Calculated properties

r2SCAN+rVV10 run on Li3Sc2PuTe6 (C2/m) finished: CBM effective mass = 9.90 m0
r2SCAN+rVV10 run on C₆H₂O₂Br₄ (P2₁/c) finished: CBM effective mass = 0.97 m0
r2SCAN+U+rVV10 run on K₂LiCoCl₆ (P3̄m1) finished: CBM effective mass = 2.30 m0
r2SCAN+rVV10 run on AgBiTeSe (P6₃mc) finished: CBM effective mass = 0.16 m0
DFT (r2SCAN) run on zinc oxide (P3m1) finished: CBM effective mass = 0.20 m0; vs expt.: ZnO (phase not stated): electron mass = 0.24 m_e (single crystal, bare mass, magnetic field perpendicular to c, cyclotron resonance)
r2SCAN+U run on VP₂O₇ (P2₁/c) finished: CBM effective mass = 34.00 m0
DFT (r2SCAN) run on HfTe₃O₈ (Ia3̄) finished: CBM effective mass = 1.10 m0
DFT (r2SCAN) run on Ba₂ZnB₂S₆ (C2/m) finished: CBM effective mass = 0.69 m0
r2SCAN+rVV10 run on strontium tetrachloroaluminate (I4₁/acd) finished: CBM effective mass = 0.46 m0
r2SCAN+U run on NaCoScCl₆ (P3̄1c) finished: CBM effective mass = 49.00 m0
r2SCAN+rVV10 run on Na₂TcBr₆ (P2₁/c) finished: CBM effective mass = 3.80 m0
DFT (r2SCAN) run on Ti₃Pt₄Bi₂Sb₂ (I4̄2m) finished: CBM effective mass = 0.58 m0
DFT (r2SCAN) run on PdAlCr₄S₈ (I4̄m2) finished: CBM effective mass = 7.50 m0
r2SCAN+rVV10 run on C₃₄H₃₂CoN₆O₆ (P1̄) finished: CBM effective mass = 5.40 m0
r2SCAN+rVV10 run on NpIBr3 (Pmma) finished: CBM effective mass = 15.00 m0
r2SCAN+rVV10 run on NaBrCl₃ (P1) finished: CBM effective mass = 2.20 m0
r2SCAN+rVV10 run on C₅H₇FO₄ (P2₁/c) finished: CBM effective mass = 8.80 m0
r2SCAN+rVV10 run on DyHI2 (R3m) finished: CBM effective mass = 0.77 m0
DFT (r2SCAN) run on AgPtScO4 (Imma) finished: CBM effective mass = 0.87 m0
r2SCAN+rVV10 run on C₁₀H₉N₃O₃ (P1̄) finished: CBM effective mass = 3.70 m0
r2SCAN+rVV10 run on C₃₀H₂₂Fe₂N₄O₄ (P1̄) finished: CBM effective mass = 10.00 m0
r2SCAN+rVV10 run on MnH₂S₂ (C2/m) finished: CBM effective mass = 1.20 m0
DFT (r2SCAN) run on CsV₃O₆(SeO₃)₂ (P6₃) finished: CBM effective mass = 9.30 m0
r2SCAN+rVV10 run on C12H8CoCuN8O4 (C2/c) finished: CBM effective mass = 24.00 m0
r2SCAN+rVV10 run on K₂Ba₃Cu₂Sb₂S₁₀ (C2/m) finished: CBM effective mass = 0.94 m0
DFT (r2SCAN) run on Ca₂AgTeO₆ (P1) finished: CBM effective mass = 10.00 m0
r2SCAN+rVV10 run on HgAuSe (C2/m) finished: CBM effective mass = 0.22 m0
DFT (r2SCAN) run on cesium tetramolybdate (P1̄) finished: CBM effective mass = 23.00 m0
DFT (r2SCAN) run on Sm₄Ge₃S₁₂ (R3c) finished: CBM effective mass = 3.30 m0
r2SCAN+U run on NbVMoO₆ (C2/c) finished: CBM effective mass = 1.10 m0
HSE06+SOC run on Ba₃RuO₇ (P4/mbm) finished: CBM effective mass = 2.00 m0
DFT (r2SCAN) run on NaBeB3O6 (Pna21) finished: CBM effective mass = 0.61 m0